Simulation summary

Q: What does DFT-r2SCAN give for orthorhombic Al₉Au₂Sr₃ (No. 71)?
A: The C_abs/V of a small sphere in water (400–700 nm) is 14 μm²/μm³ and the C_abs/V of a small sphere in water (700–1350 nm) is 5.0 μm²/μm³.

Q: What does DFT-r2SCAN give for trigonal Ga₂CuRh₃ (No. 164)?
A: The C_abs/V of a small sphere in water (400–700 nm) is 16 μm²/μm³ and the C_abs/V of a small sphere in water (700–1350 nm) is 6.6 μm²/μm³.

Task: estimate the DFT-r2SCAN result for Ni9Zn2Sn (P4/mmm).
Answer: C_abs/V of a small sphere in water (400–700 nm) 20 μm²/μm³ and C_abs/V of a small sphere in water (700–1350 nm) 3.4 μm²/μm³

Task: estimate the DFT-r2SCAN result for tetragonal Al₂CuIr₂MnTi₂ (No. 115).
Answer: C_abs/V of a small sphere in water (400–700 nm) 8.5 μm²/μm³ and C_abs/V of a small sphere in water (700–1350 nm) 4.3 μm²/μm³

Task: estimate the DFT-r2SCAN result for YbPtIn (P-62m).
Answer: C_abs/V of a small sphere in water (400–700 nm) 22 μm²/μm³ and C_abs/V of a small sphere in water (700–1350 nm) 5.5 μm²/μm³

Q: What does DFT-r2SCAN give for tetragonal Rh₆TiGe (No. 123)?
A: The C_abs/V of a small sphere in water (400–700 nm) is 7.5 μm²/μm³ and the C_abs/V of a small sphere in water (700–1350 nm) is 2.7 μm²/μm³.

Q: What does DFT-r2SCAN give for CaZr5N6 (C2/m)?
A: The C_abs/V of a small sphere in water (400–700 nm) is 50 μm²/μm³ and the C_abs/V of a small sphere in water (700–1350 nm) is 2.3 μm²/μm³.

Q: What does DFT-r2SCAN give for tetragonal SnGaCu₂La (No. 129)?
A: The C_abs/V of a small sphere in water (400–700 nm) is 19 μm²/μm³ and the C_abs/V of a small sphere in water (700–1350 nm) is 7.5 μm²/μm³.

Task: estimate the DFT-r2SCAN result for NbMoPt6 (Pmm2).
Answer: C_abs/V of a small sphere in water (400–700 nm) 7.2 μm²/μm³ and C_abs/V of a small sphere in water (700–1350 nm) 3.0 μm²/μm³

Task: estimate the DFT-r2SCAN result for TaVMoRu (P4mm).
Answer: C_abs/V of a small sphere in water (400–700 nm) 9.2 μm²/μm³ and C_abs/V of a small sphere in water (700–1350 nm) 2.4 μm²/μm³

Q: What does DFT-r2SCAN give for hexagonal SnRhSc (No. 194)?
A: The C_abs/V of a small sphere in water (400–700 nm) is 16 μm²/μm³ and the C_abs/V of a small sphere in water (700–1350 nm) is 7.5 μm²/μm³.

Task: estimate the DFT-r2SCAN result for tetragonal Ga₂IrNi (No. 123).
Answer: C_abs/V of a small sphere in water (400–700 nm) 18 μm²/μm³ and C_abs/V of a small sphere in water (700–1350 nm) 6.0 μm²/μm³

Q: What does DFT-r2SCAN give for monoclinic Sc₇C₅ (No. 12)?
A: The C_abs/V of a small sphere in water (400–700 nm) is 12 μm²/μm³ and the C_abs/V of a small sphere in water (700–1350 nm) is 3.8 μm²/μm³.

Q: What does DFT-r2SCAN give for tetragonal PdZr₂ (No. 140)?
A: The C_abs/V of a small sphere in water (400–700 nm) is 17 μm²/μm³ and the C_abs/V of a small sphere in water (700–1350 nm) is 3.9 μm²/μm³.

Q: What does DFT-r2SCAN give for L12 Pd₃La?
A: The C_abs/V of a small sphere in water (400–700 nm) is 8.3 μm²/μm³ and the C_abs/V of a small sphere in water (700–1350 nm) is 6.9 μm²/μm³.

Q: What does DFT-r2SCAN give for tetragonal Ag₃ScY₂ (No. 123)?
A: The C_abs/V of a small sphere in water (400–700 nm) is 32 μm²/μm³ and the C_abs/V of a small sphere in water (700–1350 nm) is 8.1 μm²/μm³.

Task: estimate the DFT-r2SCAN result for monoclinic Zn₂Ni₃La₂ (No. 12).
Answer: C_abs/V of a small sphere in water (400–700 nm) 17 μm²/μm³ and C_abs/V of a small sphere in water (700–1350 nm) 5.7 μm²/μm³

Task: estimate the DFT-r2SCAN result for orthorhombic Ga₄Ca₃Ge₄ (No. 71).
Answer: C_abs/V of a small sphere in water (400–700 nm) 12 μm²/μm³ and C_abs/V of a small sphere in water (700–1350 nm) 3.9 μm²/μm³

Q: What does DFT-r2SCAN give for Ag2Zn3Al2 (C2/m)?
A: The C_abs/V of a small sphere in water (400–700 nm) is 7.4 μm²/μm³ and the C_abs/V of a small sphere in water (700–1350 nm) is 2.3 μm²/μm³.

Q: What does DFT-r2SCAN give for orthorhombic RhMg₂Ca (No. 63)?
A: The C_abs/V of a small sphere in water (400–700 nm) is 23 μm²/μm³ and the C_abs/V of a small sphere in water (700–1350 nm) is 5.8 μm²/μm³.

Q: What does DFT-r2SCAN give for rhombohedral ZnAg₂Ba (No. 166)?
A: The C_abs/V of a small sphere in water (400–700 nm) is 38 μm²/μm³ and the C_abs/V of a small sphere in water (700–1350 nm) is 5.4 μm²/μm³.

Task: estimate the r2SCAN+rVV10 result for orthorhombic Tl₄CsSb₂ (No. 65).
Answer: C_abs/V of a small sphere in water (400–700 nm) 17 μm²/μm³ and C_abs/V of a small sphere in water (700–1350 nm) 5.0 μm²/μm³

Q: What does DFT-r2SCAN give for orthorhombic AgTiSc (No. 63)?
A: The C_abs/V of a small sphere in water (400–700 nm) is 18 μm²/μm³ and the C_abs/V of a small sphere in water (700–1350 nm) is 5.1 μm²/μm³.

Task: estimate the DFT-r2SCAN result for ScPd4 (Imma).
Answer: C_abs/V of a small sphere in water (400–700 nm) 12 μm²/μm³ and C_abs/V of a small sphere in water (700–1350 nm) 4.7 μm²/μm³